r2SCAN gives BaMg5P4 [P-3m1] an E_f of -0.95 eV/atom.

r2SCAN predicts that γ-P3N5 has an E_f of -0.33 eV/atom. When P3N5 (phase not stated) is measured, the formation enthalpy is -71.4 kcal/mol (298 K).

r2SCAN predicts that tetragonal Ti4Re3Ni [P4/mmm] has an E_f of -0.45 eV/atom.

r2SCAN gives orthorhombic Ti3AsN [Cmcm] an E_f of -1.40 eV/atom.

r2SCAN predicts that calcium-ferrite-type CaGa2O4 [Pnma] has an E_f of -2.45 eV/atom.

r²SCAN+U gives orthorhombic MnFeGaO4 [Imma] an E_f of -1.92 eV/atom.

HSE06 predicts that tetragonal Sb2O(SO4)2 [P41212] has an E_f of -1.34 eV/atom.

r²SCAN+rVV10 predicts that Ag2MgSnS4 [P-42m] has an E_f of -0.64 eV/atom.